Computed values

At the r²SCAN level, MnCo$_3$Ge$_2$ in P$\bar{3}$m1, No. 164 shows a formation energy per atom of -0.16 eV per atom.

At the r²SCAN level, Ba$_2$CuZn$_3$Ge$_4$ in P$\bar{4}$m2, No. 115 shows a reflectance dip wavelength of 670 nm and a minimum reflectance of the dip of 44 %.

According to r²SCAN, HfTi$_3$Bi$_3$ in R$\bar{3}$, No. 148 has a Ti–Ti nearest-neighbor distance of 2.80 Å, a d$_{NN}$(Ti–Bi) of 2.87 Å and a d$_{NN}$(Hf–Bi) of 3.01 Å.

At the r²SCAN level, CdPaTaO$_6$ in P$\bar{3}$1c, No. 163 shows a calculated bandgap of 3.66 eV.

At the r²SCAN+U level, CoPdRh$_2$O$_6$ in Cmmm, No. 65 shows a spontaneous magnetization of 0.14 T and a spin polarization ratio at the Fermi level of 81 %.

According to r²SCAN, CuAlTeS in Cc, No. 9 has an absolute value of eQV_zz/h at the sulfur nucleus of 7.27 MHz and a max. NQR freq. (S) of 3.96 MHz.

At the r²SCAN level, BaCu$_3$ in Pmmn, No. 59 shows an electric field gradient V$_{zz}$ at Ba of -13.1 ×10²¹ V/m², an electric field gradient asymmetry η at the barium nucleus of 0.25, an absolute value of eQV_zz/h at the barium nucleus of 74.5 MHz and a max. NQR freq. (Ba) of 37.7 MHz.

At the r²SCAN+rVV10 level, C30H22 in P-1 shows an elastic constant C$_{44}$ of 3.6 GPa, an elastic constant C$_{55}$ of 5.8 GPa, an elastic constant C$_{66}$ of 5.1 GPa, an elastic constant C$_{14}$ of 0.6 GPa, an elastic constant C$_{15}$ of -1.9 GPa and an elastic constant C$_{16}$ of -3.1 GPa.

At the r²SCAN+rVV10 level, C$_{12}$H$_{16}$CoN$_2$O$_6$ in C2/c, No. 15 shows an electric field gradient V$_{zz}$ at N of -7.33 ×10²¹ V/m², an electric field gradient asymmetry η at the nitrogen nucleus of 0.22, an absolute value of eQV_zz/h at the nitrogen nucleus of 3.62 MHz, a max. NQR freq. (N) of 2.92 MHz, an electric field gradient V$_{zz}$ at Co of -12.5 ×10²¹ V/m² and an electric field gradient asymmetry η at the cobalt nucleus of 0.92.

At the r²SCAN+U level, Bi$_2$CoPdO$_6$ in P2$_1$/c, No. 14 shows a separation of the two highest valence bands in the VBM spin channel of 0.05 eV.

According to r²SCAN, Hf$_5$Ru$_6$Zn in Immm, No. 71 has an electric field gradient V$_{zz}$ at Zn of 0.08 ×10²¹ V/m², an electric field gradient asymmetry η at the zinc nucleus of 0.67, an absolute value of eQV_zz/h at the zinc nucleus of 0.243 MHz and a max. NQR freq. (Zn) of 0.068 MHz.

At the r²SCAN+rVV10 level, Cs$_3$ScPu$_2$Te$_6$ in C2/m, No. 12 shows a largest spin magnetic moment in an atom-centered sphere of 4.97 μB.

According to r²SCAN, Mg$_2$CuAu$_4$In in R$\bar{3}$m, No. 166 has a volume-normalised absorption cross-section of a small spherical particle in water over 400–700 nm of 13 μm²/μm³ and a volume-normalised absorption cross-section of a small spherical particle in water over 700–1350 nm of 2.8 μm²/μm³.

At the r²SCAN level, SrAu$_2$Ga$_2$ in P4/nmm, No. 129 shows a d$_{NN}$(Au–Ga) of 2.58 Å and a d$_{NN}$(Sr–Au) of 3.43 Å.

According to r²SCAN, PdPtAl2 in P21 has an optical dielectric constant (real part, 633 nm) of -1.8 and an imaginary permittivity ε″ at 633 nm of 18.

According to r²SCAN shifted to the HSE06 gap, AgMoO$_3$F in P2$_1$/m, No. 11 has a direct absorption edge (α = 1 μm⁻¹) of 3.18 eV, a calculated E$_{onset}$ − E$_g$ of 0.04 eV, a direct absorption edge (α = 10 μm⁻¹) of 3.24 eV, a direct contribution to the absorption coefficient at 589 nm of 0.00 per μm and an ideal solar cell efficiency for a 0.5 μm thick absorber with direct absorption only of 3.0 %.

According to r²SCAN, PdPt$_5$ in Cmmm, No. 65 has an elastic constant C$_{11}$ of 410 GPa, an elastic constant C$_{12}$ of 116 GPa, an elastic constant C$_{13}$ of 185 GPa, an elastic constant C$_{22}$ of 405 GPa, an elastic constant C$_{23}$ of 184 GPa and an elastic constant C$_{33}$ of 475 GPa.

According to r²SCAN+rVV10, Rb$_2$CdP$_2$S$_6$ in P2$_1$/c, No. 14 has an electric field gradient V$_{zz}$ at Rb of -2.62 ×10²¹ V/m², an electric field gradient asymmetry η at the rubidium nucleus of 0.94, an absolute value of eQV_zz/h at the rubidium nucleus of 8.45 MHz, a max. NQR freq. (Rb) of 4.81 MHz, an electric field gradient V$_{zz}$ at Cd of 4.02 ×10²¹ V/m² and an electric field gradient asymmetry η at the cadmium nucleus of 0.23.

At the r²SCAN level, LaRh$_6$As$_4$ in P$\bar{6}$m2, No. 187 shows an elastic constant C$_{11}$ of 290 GPa, an elastic constant C$_{12}$ of 137 GPa, an elastic constant C$_{13}$ of 141 GPa, an elastic constant C$_{33}$ of 264 GPa and an elastic constant C$_{44}$ of 41.7 GPa.

According to r²SCAN, Ca3Pd9GeB2 in P-3m1 has a DOS(E$_F$) of 0.35 per eV per atom.

According to r²SCAN, CoSeS in Pmn2$_1$, No. 31 has a calculated bandgap of 0.00 eV.

At the r²SCAN level, ZrNbCo in Fmmm, No. 69 shows a ⟨V$_{Bader}$⟩(Zr) of 15.5 Å^3, a ⟨V$_{Bader}$⟩(Nb) of 18.1 Å^3 and a ⟨V$_{Bader}$⟩(Co) of 16.2 Å^3.

According to r²SCAN, Cs$_2$CuAl$_3$F$_{12}$ in R$\bar{3}$m, No. 166 has a d$_{NN}$(Al–F) of 1.76 Å, a d$_{NN}$(Cu–F) of 2.25 Å and a d$_{NN}$(Cs–F) of 3.01 Å.

At the r²SCAN+U level, Cs2Mg3VF12 in C2/m shows a site-resolved magnetic moment (V) of 0.79 μB.